| Crystal | Space group | Method | Volume per atom [A^3/atom] |
|---|---|---|---|
| CdGeCl6 | No. 148 | mBEEF | 24.5 |